Cs2TeS2 [Cmc21]; r²SCAN+rVV10; largest coupling of a longitudinal thickness vibration 6.8 %; largest longitudinal piezoelectric strain coefficient 14.7 pC/N; largest longitudinal piezoelectric stress coefficient 0.41 C/m²; largest transverse coefficient e31,f of a clamped film 0.17 C/m²; largest longitudinal piezoelectric voltage coefficient 177.7 mV m/N; largest harvesting figure e31,f²/ε 0.4 GPa
wurtzite cadmium(II) telluride; DFT-r2SCAN; largest coupling of a longitudinal thickness vibration 0.1 %; largest longitudinal piezoelectric strain coefficient 2.0 pC/N; largest longitudinal piezoelectric stress coefficient 0.07 C/m²; largest transverse coefficient e31,f of a clamped film 0.10 C/m²; largest longitudinal piezoelectric voltage coefficient 22.3 mV m/N; largest harvesting figure e31,f²/ε 0.1 GPa
TiPN3 [Cc]; DFT-r2SCAN; largest coupling of a longitudinal thickness vibration 2.0 %; largest longitudinal piezoelectric strain coefficient 5.9 pC/N; largest longitudinal piezoelectric stress coefficient 0.53 C/m²; largest transverse coefficient e31,f of a clamped film 0.86 C/m²; largest longitudinal piezoelectric voltage coefficient 64.2 mV m/N; largest harvesting figure e31,f²/ε 6.5 GPa
TiSnO4 [#35]; DFT-r2SCAN; largest coupling of a longitudinal thickness vibration 14.2 %; largest longitudinal piezoelectric strain coefficient 13.4 pC/N; largest longitudinal piezoelectric stress coefficient 4.66 C/m²; largest transverse coefficient e31,f of a clamped film 4.23 C/m²; largest longitudinal piezoelectric voltage coefficient 32.4 mV m/N; largest harvesting figure e31,f²/ε 40.2 GPa
In(SH)S [#31]; DFT-r2SCAN; largest coupling of a longitudinal thickness vibration 8.2 %; largest longitudinal piezoelectric strain coefficient 16.8 pC/N; largest longitudinal piezoelectric stress coefficient 1.05 C/m²; largest transverse coefficient e31,f of a clamped film 0.67 C/m²; largest longitudinal piezoelectric voltage coefficient 94.3 mV m/N; largest harvesting figure e31,f²/ε 3.6 GPa
BaCl2 [P-62m]; r²SCAN+rVV10; largest coupling of a longitudinal thickness vibration 3.1 %; largest longitudinal piezoelectric strain coefficient 12.8 pC/N; largest longitudinal piezoelectric stress coefficient 0.40 C/m²; largest longitudinal piezoelectric voltage coefficient 143.1 mV m/N; hydrostatic piezoelectric coefficient 0.0 pC/N; largest piezoelectric shear coefficient 25.5 pC/N
LiNbO3-type magnesium metatitanate; DFT-r2SCAN; largest coupling of a longitudinal thickness vibration 14.6 %; largest longitudinal piezoelectric strain coefficient 18.7 pC/N; largest longitudinal piezoelectric stress coefficient 2.87 C/m²; largest transverse coefficient e31,f of a clamped film 2.28 C/m²; largest longitudinal piezoelectric voltage coefficient 73.5 mV m/N; largest harvesting figure e31,f²/ε 22.0 GPa
CsNaLi3Cl5 [Pm]; DFT-r2SCAN; largest coupling of a longitudinal thickness vibration 28.5 %; largest longitudinal piezoelectric strain coefficient 74.9 pC/N; largest longitudinal piezoelectric stress coefficient 0.71 C/m²; largest transverse coefficient e31,f of a clamped film 0.70 C/m²; largest longitudinal piezoelectric voltage coefficient 626.1 mV m/N; largest harvesting figure e31,f²/ε 5.8 GPa
sodium tantalum oxide [#161]; DFT-r2SCAN; largest coupling of a longitudinal thickness vibration 10.7 %; largest longitudinal piezoelectric strain coefficient 25.1 pC/N; largest longitudinal piezoelectric stress coefficient 5.04 C/m²; largest transverse coefficient e31,f of a clamped film 3.52 C/m²; largest longitudinal piezoelectric voltage coefficient 26.5 mV m/N; largest harvesting figure e31,f²/ε 14.5 GPa
aluminum oxide hydroxide [#31]; DFT-r2SCAN; largest coupling of a longitudinal thickness vibration 10.4 %; largest longitudinal piezoelectric strain coefficient 5.6 pC/N; largest longitudinal piezoelectric stress coefficient 1.95 C/m²; largest longitudinal piezoelectric voltage coefficient 56.0 mV m/N; hydrostatic piezoelectric coefficient 7.0 pC/N; largest piezoelectric shear coefficient 6.6 pC/N
beta-gallium oxide hydroxide; DFT-r2SCAN; largest coupling of a longitudinal thickness vibration 11.2 %; largest longitudinal piezoelectric strain coefficient 7.8 pC/N; largest longitudinal piezoelectric stress coefficient 2.00 C/m²; largest transverse coefficient e31,f of a clamped film 1.09 C/m²; largest longitudinal piezoelectric voltage coefficient 60.4 mV m/N; largest harvesting figure e31,f²/ε 13.0 GPa
K3SbS4 [R3c]; DFT-r2SCAN; largest coupling of a longitudinal thickness vibration 6.2 %; largest longitudinal piezoelectric stress coefficient 0.32 C/m²; largest transverse coefficient e31,f of a clamped film 0.41 C/m²; largest harvesting figure e31,f²/ε 2.3 GPa; hydrostatic piezoelectric coefficient 7.7 pC/N; least principal strain coefficient in a field along the polar axis -13.3 pC/N